Computed values

Crystal; System; Functional; Remark; Result
amorphous Al2O3 with 7.2 OH per nm²; "surface Al atom (bonded to 5 O, and to O of the adsorbate; 2.0 Å below the adsorbate-free surface's top heavy atom) beside intact adsorbed EtOH, coverage 0.90 per nm²"; HSE06 ΔSCF on r²SCAN+rVV10 geometries; "one small patch, and a learned potential made the glass; the surface is metastable, as it has a lower form; its calibration, in a metal, may not carry over"; Al 2p3/2 core-level binding energy (CLBE, from the surface's pre-adsorption vacuum level, aligned to one measured peak) 79.97 eV
clean AlN(10-10) slab; -; r²SCAN ΔSCF on r²SCAN+rVV10 geometries; "its lab check passed, but had no case like this; its calibration, in a metal, may not carry over"; Al 2p3/2 core-level binding energy of an interior atom about 4 Å below the surface (relative to vacuum, calibrated against one experimental peak) 77.53 eV
clean RuAl(110) slab; "surface Al atom (bonded to 6 Ru and 3 Al, and to 2 C of the adsorbate; 0.3 Å below the adsorbate-free surface's top heavy atom) beside intact adsorbed NiCp2, adsorbed at an areal density of 1.00/nm²"; PBEsol ΔSCF on r²SCAN+rVV10 geometries; "its lab check passed, but had no case like this; partly dissociated, with a bond stretched by over 18%; its calibration, in a metal, may not carry over"; binding energy Eb of the aluminum 2p3/2 level with respect to the Fermi energy after calibration to one experimental line 71.94 eV